Computed values

Formula; Symmetry; Case; Theory; Average U value from linear response theory with r²SCAN [eV]; Metal–ligand ⟨V⟩ (LR, r2SCAN) [eV]
I2 Nb1 Te2; P-1; element: Nb; r²SCAN+U+V; 3.39; 0.20